DFT results

LAK on r2SCAN geometries gives a Ga atom (bonded to 4 O; 3.80 Å from the defect) at interstitial H (charge -1; as H on metal; nearest metals Ga at 1.7 Å, In at 1.9 Å, In at 2.4 Å, Ga at 2.9 Å and Ga at 3.4 Å) in amorphous In-Ga oxide (In:Ga = 1:2) (remark: such values missed their lab check; a learned potential made the glass; usually not the lowest form at this charge) a gallium-71 quadrupolar coupling C_Q of -16.1 MHz.
DFT (r2SCAN) predicts that a Ga atom (bonded to 5 O at 1.84 to 2.15 Å) in Ga₂O₃ with an amorphous structure (no defects, quench #6) (remark: such values missed their lab check; a learned potential made the glass) has a gallium-71 quadrupolar coupling C_Q of -20.7 MHz and an EFG asymmetry parameter η of 0.56.
HSE06 on r2SCAN geometries gives a Ga atom (bonded to 5 O; 3.94 Å from the defect) at an O vacancy (charge +2; the missing O was bonded to 1 In and 2 Ga; nearest metals In at 2.2 Å, Ga at 2.4 Å, Ga at 2.8 Å, Ga at 2.9 Å and Zn at 3.0 Å) in amorphous oxide with a metal composition of In:Ga:Zn = 1:3:2 (remark: such values missed their lab check; a learned potential made the glass) a gallium-71 quadrupolar coupling C_Q of -17.4 MHz.
LAK on r2SCAN geometries predicts that a Ga atom (bonded to 4 O; 1.73 Å from the defect) at an O vacancy (charge +2; the missing O was bonded to 1 In and 2 Ga; nearest metals Ga at 1.7 Å, In at 2.3 Å, Ga at 2.9 Å, Ga at 3.0 Å and In at 3.5 Å) in amorphous oxide with a metal composition of In:Ga:Zn = 3:2:1 (remark: such values missed their lab check; a learned potential made the glass) has a gallium-71 quadrupolar coupling C_Q of -8.8 MHz.